First-principles data

ωB97X-D3(BJ) run on gaseous Ru(PF3)2⁻, doublet, anion of: bis(trifluorophosphine)ruthenium finished: center–ligand internuclear distance R(Ru–P) = 2.099 Å, phosphorus–ruthenium–phosphorus angle = 113 deg